{"compound": "fluorinated monoclinic HfO2(001) surface with 7.6 bridging F atoms per nm²", "system": "surface Hf atom (bonded to 4 O and 2 F, and to Cl of the adsorbate; 1.0 Å below the adsorbate-free surface's top heavy atom) beside intact adsorbed BCl3, surface coverage 0.95 nm⁻²", "method": "r²SCAN ΔSCF on r²SCAN+rVV10 geometries", "remark": "its lab check passed, but had no case like this; one of several forms of this termination; the surface is metastable, as it has a lower form; partly dissociated, with a bond stretched by over 18%; less sure for a transition metal in a compound", "ΔE_B(Hf 4f7/2) relative to the substrate line [eV]": 0.51, "initial-state contribution to the substrate-referenced hafnium 4f7/2 binding-energy shift [eV]": 0.35, "Hf 4f7/2 XPS shift due to final-state effects, measured from the substrate's own peak [eV]": 0.16}